triclinic CsVSSe₂ (P-1), (1 0 0) facet, 10.9 Å thick layer by r²SCAN -> CBM depth below vacuum 3.7 eV